Calculated properties

crystal	space group	case	method	remark	result	experiment
hydroxylated α-Al2O3(0001), with 15.3 bridging OH per nm²	-	surface O atom (bonded to H and 2 Al, and to Hf of the adsorbate; donating 2 H bonds to O; 0.1 Å above the adsorbate-free surface's top heavy atom) beside the adsorbed product of the step O-H* + HfI4 → O-HfI3* + HI, coverage 0.73 per nm²	r2SCAN+rVV10	the product may have lower forms	bond distance R(O–H) 0.98 angstrom; minimum O–Al bond length 1.87 angstrom; length of the longest oxygen–aluminum bond 2.10 angstrom; O–Hf bond length to the adsorbate 2.23 angstrom; r(H···O) of the shortest donated H-bond 1.99 angstrom	-
the reaction N2H4* → NH2NH* + H* on Mo(110) precovered with 6.2 I per nm²	-	1.12 nm² cell	harmonic transition-state theory on r2SCAN+rVV10//rev-vdW-DF2	the same calculation in rev-vdW-DF2 missed its lab check on clean surfaces' barriers; any barrier to entering the layer is left out	log10 of the reactive sticking probability at 300 °C, assuming no blocking by the layer -0.2	-
Ir(111) slab, initially bare, with O surface coverage of 15.7 atoms per square nanometre	-	reaction O(g) → O(surface), 0.76 nm² cell	RPBE//r2SCAN+rVV10	r2SCAN+rVV10 missed its lab check; a rebuilt layer, which a real surface needn't reach	avg. reaction energy, zero to current coverage -3.67 eV	-
AlTi₂N	P6₃/mmc	vacancy-mediated K diffusion, on Al's site, paired with a vacancy of Al	PBEsol on r2SCAN geometries	the same calculation in r2SCAN missed its lab check	Ea for diffusion at constant cv 0.38 eV	-
rutile TiO2	P42/mnm	Os on Ti's site, charge +2, spin 1, about C2h symmetry, nucleus: Ti with 6 O at 1.90 to 2.10 Å, 3.65 Å from the atom with the most spin, mean of 2 alike	PBEsol on HSE06 geometries	hardly checked against measurements for such a metal	⁴⁷Ti isotropic hyperfine coupling constant -1.90 MHz; ⁴⁷Ti anisotropic hyperfine coupling b (A∥ = a + 2b) -0.33 MHz	-
uncovered (0001) face of cobalt	-	surface Co atom (bonded to H and 9 Co, and to B of the adsorbate; 0.1 Å above the adsorbate-free surface's top heavy atom; one of 2 alike) beside the adsorbed product of the step B2H6 → H* + B2H5* (B2H6 dissociates at its B-H bond), coverage 1.19 per nm²	PBEsol ΔSCF on r2SCAN+rVV10 geometries	its lab check passed, but had no case like this; its calibration, in a metal, may not carry over; the product may have lower forms; about the mean of a spin-split line	Co 2p3/2 BE (vs. EF, one-point calibration to experiment) 778.22 eV	-
initially bare amorphous HfO2, then modified (added HF: 15.1 per nm²)	-	recoil ejection of HfF3 from the surface, kick along the outward normal to the group HfF3 as a whole, which has 3 Hf-F bonds to the surface and whose Hf lies 1.54 Å below the highest atom, 1.19 nm² cell at 0 K	r2SCAN molecular dynamics	not checked against measurements; a learned potential made the glass	estimated outward kinetic energy of the ejected HfF₅ after a recoil of 15.7 eV 1.25 eV	-
SnF₄(CO)(g) dissociating to SnF₄(g) and CO(g)	-	-	CCSD(T)//ωB97X-D3(BJ)	not checked against measurements	D_0 0.22 eV	-
low-density amorphous InGaZnO₄ (5.24 g/cm³)	-	O atom (bonded to 1 In, 1 Ga and 1 Zn; 3.82 Å from the defect) at an O vacancy (charge +2; the missing O was bonded to 1 In and 2 Ga; nearest metals Ga at 2.0 Å, In at 2.6 Å, Zn at 2.8 Å, Ga at 2.8 Å and Ga at 3.2 Å)	HSE06 on r2SCAN geometries	such values missed their lab check; a learned potential made the glass; includes a lasting rearrangement of the glass	electric quadrupole coupling constant C_Q of the O-17 nucleus 5.43 MHz	-
Zn_3 cluster adsorbed on Cu(100)	-	lowest form found, unreacted with the surface	RPBE	the same calculation in r2SCAN+rVV10 missed its lab check	energy released per atom when isolated adatoms aggregate into the cluster (positive if exothermic) 0.06 eV; reaction energy for cluster(N) → cluster(N−1) + isolated adatom, all adsorbed 0.09 eV; energy per atom above the bulk-metal reference -0.16 eV; average binding energy per atom of the supported cluster, free-atom reference (positive = bound) 0.90 eV	-
(110) face of silicon whose topmost atoms each carry a single hydrogen atom	-	O atom (in OH; bonded to H, and to Si of the surface; donating an H bond to O; one of 2 alike) of reacted H2O2 (split into 2 × OH (on Si)), coverage 0.80 per nm²	PBEsol ΔSCF on r2SCAN+rVV10 geometries	other products may be lower	O 1s binding energy (referenced to the vacuum level of the adsorbate-free surface, calibrated to one measured line) 536.38 eV	-
reaction Rh(C2H4)2(acac)(g) + 13/2 H2(g) → Rh(s) + 2 CO(g) + 7 CH4(g)	-	acac: acetylacetonate	r2SCAN+rVV10//rev-vdW-DF2	this method missed its lab check, putting depositions too far uphill	electronic reaction energy ΔEr -5.00 eV; Gibbs free energy of reaction at 200 °C and 1 bar partial pressure of each gas -5.86 eV; Gibbs free energy of reaction at 300 °C and 1 bar partial pressure of each gas -6.18 eV; Gibbs free energy of reaction at 400 °C and 1 bar partial pressure of each gas -6.46 eV	-
splitting of adsorbed cyclo[CH(SiI₂)CHCHCHCH] into surface-bound cyclopentadienyl and SiI₂ on the silicon-terminated (210) face of HfSi (lattice constants b < c < a)	-	-	harmonic transition-state theory on r2SCAN+rVV10//rev-vdW-DF2	the same calculation in rev-vdW-DF2 missed its lab check on barriers	base-10 logarithm of the forward reaction rate constant in s⁻¹ at 200 °C 7.3; base-10 logarithm of the forward reaction rate constant in s⁻¹ at 300 °C 8.3; base-10 logarithm of the forward reaction rate constant in s⁻¹ at 400 °C 9.0; log10 of the reverse rate constant in s⁻¹ at 300 °C, per site at unit coverages 5.1	-
amorphous mixed oxide of indium, gallium and zinc in the atomic proportions 1:1:4	-	Zn atom (bonded to 4 O; 3.16 Å from the defect) at an O vacancy (charge +2; the missing O was bonded to 1 Ga and 2 Zn; nearest metals Zn at 2.1 Å, Zn at 2.3 Å, Ga at 2.9 Å, Zn at 3.1 Å and Zn at 3.2 Å)	LAK on r2SCAN geometries	such values missed their lab check; a learned potential made the glass; the sign means little, as η is near 1	C_Q (e²qQ/h) of ⁶⁷Zn 14.5 MHz	-
(111)-oriented bixbyite Y₂O₃ with 4.6 oxygen atoms per nm² of its clean surface exchanged for bromine at 2 Br per O	-	reaction O(surface) + 2 HBr(g) → 2 Br(surface) + H2O(g), 1.94 nm² cell	RPA@PBEsol//r2SCAN+rVV10	not checked against measurements; a rebuilt layer, which a real surface needn't reach	avg. reaction energy, zero to current coverage -2.44 eV	-
clean ZrN(100)	-	ordered monolayer of the phosphonic acid C4H11O3P (R-PO(OH)2 → RPO3H* + ½ H2, R = butyl), 3.18 molecules per nm², 1 per cell	rev-vdW-DF2	-	N_gauche in the tails 0 per cell; mean number of surface anchoring bonds 2 per molecule; mean d(O_mol–Zr_surf) 2.22 angstrom	-
interstitial oxygen in amorphous indium gallium zinc oxide (In:Ga:Zn = 2:1:2)	-	at a site where it rests at charge 0 as a peroxide ion, with O bonded to Ga at 1.88 Å, In at 2.24 Å, and O bonded to In at 2.19 Å, In at 2.24 Å, Fermi level at the conduction band minimum, against ½O2	HSE06	a learned potential made the glass; not checked against measurements, and a related check on crystals missed; one site in one model	charged-state formation energy (q = 0) 0.97 eV	-
germanium	Fd3̄m	substitutional Pb on the Ge site at the Lomer dislocation core, Burgers vector 1/2⟨110⟩, line along ⟨110⟩, glide plane (001), core structure: 5/7 ring, one defect per 16.1 Å of line	HSE06 on r2SCAN geometries	the same calculation in r2SCAN missed its lab check in Si; an electronic state is unsure; the crystal between the cell's cores is strongly sheared	binding energy to the dislocation in charge state 0 (positive = attractive) 0.96 eV	-
gaseous AlMe2(OMe)	-	name: methoxodimethylaluminium	G0W0@ωB97X-D3(BJ)//ωB97X-D3(BJ)	not checked against measurements	IE of occupied level 8, numbered from the top with degenerate levels merged 15.3 eV; IE of occupied level 9, numbered from the top with degenerate levels merged 16.1 eV; IE of occupied level 10, numbered from the top with degenerate levels merged 21.9 eV; IE of occupied level 11, numbered from the top with degenerate levels merged 22.0 eV; IE of occupied level 12, numbered from the top with degenerate levels merged 30.3 eV	-
bare AlN(10-10)	-	etch step CF3I(g) → CF2 (on 1 Al) + F (on 1 Al) + I (on 1 Al), where the CF2 is held only through its F, with no bond from its C to the surface (CF3I breaking its C-I bond), 0.93 nm² cell	transition-state theory on RPBE//r2SCAN+rVV10	not checked against measurements	decadic logarithm of the barrier-crossing frequency per vacant site in s⁻¹ from the gas at 1 Torr and 250 °C -6.0; decadic logarithm of the barrier-crossing frequency per vacant site in s⁻¹ from the gas at 1 Torr and 600 °C -2.9; log10(k/s⁻¹) for barrier crossing from the adsorbed state at 25 °C -7.3; log10(k/s⁻¹) for barrier crossing from the adsorbed state at 250 °C 1.3; log10(k/s⁻¹) for barrier crossing from the adsorbed state at 600 °C 5.8	-
SiFI3 adsorbed on Si-terminated Mo5Si3(110)	-	-	rev-vdW-DF2	this method missed its lab check	ΔE_ads (negative for stable adsorption) -0.81 eV; formation energy relative to HF(g), SiH₄(g), HI(g) and H₂(g) -3.97 eV	-
zinc-blende silicon carbide	-	substitutional Cr on the Si site, net spin 1 μB at charge +1 and 2 μB at charge 0	HISS	this method missed its lab check	ε(+1/0) − Ev 0.09 eV; Ec − ε(+1/0) 2.66 eV	SiC (4H, P63mc): defect level below the conduction band 0.15 eV (for Cr, donor)
OH-covered wurtzite ZnO(0001) with 5.6 bridging OH groups per nm²	-	reaction O-InEt2* + H2O → O-InEt(OH)* + C2H6 (co-reactant's ligand exchange; following O-H* + InEt3 → O-InEt2* + C2H6; the grafted In is bonded to one O and one OH of the surface), 1.08 nm² cell	r2SCAN+rVV10	the polar slab has an unscreened field; the saddle covers only a later part of the step	ΔZPE‡ (transition state minus adsorbed state) -0.13 eV; ZPE correction to the transition state energy, referenced to the separated reactants 0.01 eV	-
one H2 molecule on free-standing graphene with a 16-atom hole (four rings, fused as in pyrene) whose 10 rim atoms are replaced by O	-	-	r2SCAN+rVV10	r2SCAN+rVV10 missed its lab check on the few such cases measured	physisorption energy E_phys (negative if exothermic) -0.035 eV; energy barrier Eb for crossing the membrane from the physisorption well 0.013 eV	-
interstitial carbon near the 4H-SiC(112̄0)/SiO₂ interface	-	0.7 Å into the 4H-SiC from interface 2, bonded to 1 C + 3 Si at charge +2, bonded to 1 C + 3 Si at charge -2	r²SCAN	one site in one model; includes a wider rearrangement of the stack; the defect moves or rebonds away from this site; not converged with the cell's size; the same calculation in HSE06 missed its lab check	effective correlation energy U_eff at charge state -1 -0.57 eV; effective correlation energy U_eff at charge state -2 2.53 eV	-
rutile tin dioxide	-	Al–Al complex (Al_Sn–Al_Sn), in its lowest form at each charge	DD-r2SCAN	the pair may not be bound; not checked against measurements	relaxation volume in charge state -2 with the Fermi level at the valence band maximum -13.5 Å^3; relaxation volume for q = -2, EF at the CBM -30.7 Å^3; ∂E^f/∂ε_biax, (001) plane, tensile ε > 0, q = -2, EF = VBM 154 meV/%; slope of defect formation energy vs. tensile strain, uniaxial stress along [100], charge -2, Fermi level at the valence band edge 31 meV/%	-
amorphous Al2O3 on bixbyite In2O3(001)	-	O atom (bonded to 1 W at 1.76 Å and 1 In at 2.25 Å with an angle of 146°; bonded to the added W; 0.6 Å into the bixbyite In2O3 from the interface) at W on In's site with added H (charge +4; at the interface) in a stack	HSE06 ΔSCF	atoms' shifts narrowly missed their lab check; one small model of the interface; includes a wider rearrangement of the stack	XPS binding-energy shift of O 1s from the same atom's defect-free value 2.59 eV	-
a Ga dangling bond (backed by two As and one O) with added OH near the interface of Al2O3 on Ga-terminated GaAs(001)	-	0.7 Å into the GaAs from interface 1, the upper cation-terminated (001) face of GaAs against Al2O3	HISS	one site in one model; the site was built around H, so may be tight; a lower structure may be missing; the passivant also bonds to other atoms; its depth differs with its charge; not checked against measurements	passivation reaction energy (negative if exothermic) exchanging atoms with O₂ molecules and H₂ molecules at a Fermi level at mid-gap of GaAs -4.12 eV; passivation energy E_pass (H₂O in, 1/2 H₂ out, negative = exothermic) at midgap Fermi level of GaAs -1.36 eV	-
Ru(CO)₄* fragmentation step giving Ru(CO)₃* + CO* on a RuAl(110) slab with an Al/Ru mixed termination	-	-	r2SCAN+rVV10//rev-vdW-DF2	this method puts whole depositions too far uphill; a bond is so stretched that an adsorbate may be little more than its pieces; a ligand is bound by another atom than usual; the slab's lower magnetic state isn't used	reaction energy with each species adsorbed separately 0.25 eV	-
molybdenum disulfide	P6₃/mmc	2H polytype, in tension along [0001], other stresses relaxed	rev-vdW-DF2	not checked against measurements	nominal tensile strain at the stress maximum 10 %	-
MgZnSe2	P-4m2	C on Mg's site, an ordered alloy	r2SCAN+rVV10 with HSE06 band edges	the host's gap may be too narrow	ε(+2/+1) − Ev 1.03 eV; Ec − ε(+2/+1) 1.91 eV; ε(+1/0) − Ev 1.40 eV; Ec − ε(+1/0) 1.55 eV; ε(0/−1) − Ev 1.82 eV; Ec − ε(0/−1) 1.12 eV	-
H interstitial near the Ge(001) interface with HfO₂	-	0.4 Å into the Ge from interface 2, the lower (001) face of Ge against HfO2, bonded to 1 O at charge +1, bonded to 1 O at charge -1	HSE06	one site in one model; one charge is only metastable; includes a wider rearrangement of the stack; the H stays a proton, with its electrons on the stack's own atoms; its depth differs with its charge; this method missed its lab check	ε(+1/-1) − E_VBM, Ge 1.00 eV; EC − Et (+1/-1, Ge) -0.34 eV; +1/-1 CTL referenced to the VBM of amorphous HfO₂ 2.80 eV; separation between the amorphous HfO₂ conduction-band edge and the +1/-1 trap level, EC − Et 2.76 eV	-